r2SCAN on HSE06 geometries run on monoclinic HfO2 [P21/c], Cr on Hf's site, charge 0, spin 1, about C1 symmetry, nucleus: O with 1 Cr at 1.81 Å and 2 Hf at 2.21 to 2.23 Å, 1.81 Å from the atom with the most spin (remark: in a test radical the isotropic part was over 25% off the all-electron value) finished: ¹⁷O Fermi contact term = 5.60 MHz, uniaxial hyperfine constant b of the oxygen-17 nucleus (A∥ = a + 2b) = -6.39 MHz
HSE06 hybrid DFT run on alpha-quartz SiO₂ [P3₂21, trigonal], O vacancy paired with the O vacancy, charge +1, spin 1/2, about C1 symmetry, nucleus: O with 2 Si at 1.61 to 1.62 Å, 3.41 Å from the atom with the most spin (remark: this charge is never the stable one) finished: ¹⁷O Fermi contact term = -11.9 MHz, uniaxial hyperfine constant b of the oxygen-17 nucleus (A∥ = a + 2b) = -1.50 MHz, C_Q(¹⁷O) = -5.41 MHz, asymmetry of the EFG tensor = 0.22, atomic spin population (Voronoi partitioning) = 0.008 electrons, net s-electron spin within the atom's projector augmented-wave sphere = 0.001 electrons
r2SCAN on HSE06 geometries run on θ-Al₂O₃, O vacancy, charge +1, spin 1/2, on the O site with 3 Al at a mean 1.83 Å, about Cs symmetry, nucleus: O with 4 Al at 1.77 to 1.99 Å, 1.77 Å from the atom with the most spin (remark: this charge is never the stable one; in a test radical the isotropic part was over 25% off the all-electron value) finished: ¹⁷O Fermi contact term = -15.0 MHz, uniaxial hyperfine constant b of the oxygen-17 nucleus (A∥ = a + 2b) = -3.04 MHz